r2SCAN + SOC + Boltzmann transport with a constant relaxation time predicts that monoclinic Ta₄PdCo₂Se₁₂ (C2/m, No. 12) (r2SCAN cell and atomic positions, with c > a > b) (remark: the same calculation in r2SCAN missed its lab check on Hall coefficients for a constant mean free path; without dispersion, so weakly bound layers or chains may lie too far apart; its Fermi surface is small, so slight doping could change this greatly; may not be converged; so anisotropic that a polycrystal's value can lie far from the mean; numerically unsure, as it hardly conducts in one direction) has a direction-averaged ordinary low-field Hall coefficient R_H at 295 K (negative for electrons) of -224 ×10⁻¹⁰ m³/C.